Computed values

Formula; Case; Method; Remark; Result
gas-phase reaction Pt(MeCp)(CH3)3 → Pt(CH3)2 + cyclo[C(CH3)CH(CH3)CHCHCH]; -; PBE0-D3(BJ); -; "ν_imag of the transition state (magnitude) 511 cm^-1; shortest Pt-C distance in the transition state (breaking bond) 2.347 Å; longest Pt-C distance in the transition state (breaking bond) 2.423 Å; d_TS(C–C) of the forming bond 2.073 Å"
gas-phase reaction Ge2H6 + HF → GeH2(GeH3)F + H2; -; PBE0-D3(BJ); -; "transition-state imaginary wavenumber (magnitude) 1115 cm^-1; d(F-H) of the breaking bond in the transition state 1.285 Å; d(Ge-H) of the breaking bond in the transition state 1.861 Å; d(H-H) of the forming bond in the transition state 0.913 Å; R_TS(Ge-F) for bond formation 2.101 Å"
the gas-phase reaction RuCp(allyl)(CO) + NH3 → Ru(allyl)(NH2)(CO) + CpH; -; PBE0-D3(BJ); -; "transition-state imaginary wavenumber (magnitude) 930 cm^-1; d(N-H) of the breaking bond in the transition state 1.468 Å; d(Ru-C) of the breaking bond in the transition state 3.002 Å; R_TS(C-H) for bond formation 1.258 Å; R_TS(Ru-N) for bond formation 2.083 Å"
the gas-phase reaction Nb(NtBu)(NEt2)3 + H2 → Nb(NtBu)H(NEt2)2 + HNEt2; -; PBE0-D3(BJ); -; "transition-state imaginary wavenumber (magnitude) 1145 cm^-1; d‡(H···H), breaking bond 0.988 Å; d(Nb-N) of the breaking bond in the transition state 2.173 Å; R_TS(N-H) for bond formation 1.380 Å; R_TS(Nb-H) for bond formation 2.077 Å"
gas-phase reaction Hacac → CH3CCC(CH3)O + H2O; Hacac: acetylacetone (enol); PBE0-D3(BJ); -; "ν_imag of the transition state (magnitude) 1316 cm^-1; C–H distance in the transition state, breaking bond 1.574 Å; C–O distance in the transition state, breaking bond 1.603 Å; r(O···H) of the newly forming bond in the transition structure 1.125 Å"
the gas-phase reaction SiPh(OMe)3 → SiHPh(OMe)2 + HCHO; -; PBE0-D3(BJ); -; "transition-state imaginary wavenumber (magnitude) 416 cm^-1; d(C-H) of the breaking bond in the transition state 1.450 Å; d(Si-O) of the breaking bond in the transition state 2.285 Å; R_TS(Si-H) for bond formation 1.598 Å"
gas-phase reaction GaCl2(NHMe) → GaHCl2 + HN=CH2; -; PBE0-D3(BJ); -; "transition-state imaginary wavenumber (magnitude) 676 cm^-1; d(C-H) of the breaking bond in the transition state 1.692 Å; d(Ga-N) of the breaking bond in the transition state 1.995 Å; R_TS(Ga-H) for bond formation 1.686 Å"
the gas-phase reaction SbH2(NCO) → SbH + HNCO; -; PBE0-D3(BJ); -; "transition-state imaginary wavenumber (magnitude) 1333 cm^-1; d(Sb-H) of the breaking bond in the transition state 1.870 Å; d(Sb-N) of the breaking bond in the transition state 2.231 Å; R_TS(N-H) for bond formation 1.314 Å"
gas-phase reaction CoHBr → Co + HBr; -; PBE0-D3(BJ); -; "transition-state imaginary wavenumber (magnitude) 71 cm^-1; d(Co-H) of the breaking bond in the transition state 1.788 Å; d(Co-Br) of the breaking bond in the transition state 3.233 Å; R_TS(Br-H) for bond formation 1.537 Å"
gas-phase reaction ZrH4 + H2S → ZrH3(SH) + H2; -; PBE0-D3(BJ); -; "transition-state imaginary wavenumber (magnitude) 296 cm^-1; d(S-H) of the breaking bond in the transition state 1.406 Å; d(Zr-H) of the breaking bond in the transition state 1.892 Å; d(H-H) of the forming bond in the transition state 1.593 Å; R_TS(Zr-S) for bond formation 2.740 Å"
the gas-phase reaction WCl5 + H2 → WHCl4 + HCl; -; PBE0-D3(BJ); spin-orbit coupling is treated only roughly; "transition-state imaginary wavenumber (magnitude) 389 cm^-1; d‡(H···H), breaking bond 0.963 Å; d(W-Cl) of the breaking bond in the transition state 2.602 Å; R_TS(Cl-H) for bond formation 1.585 Å; R_TS(W-H) for bond formation 1.833 Å"
gas-phase reaction Ge(NEt2)4 + H2S → Ge(NEt2)3(SH) + HNEt2; -; PBE0-D3(BJ); -; "transition-state imaginary wavenumber (magnitude) 79 cm^-1; d(S-H) of the breaking bond in the transition state 2.111 Å; d(Ge-N) of the breaking bond in the transition state 2.337 Å; R_TS(N-H) for bond formation 1.027 Å; R_TS(Ge-S) for bond formation 2.630 Å"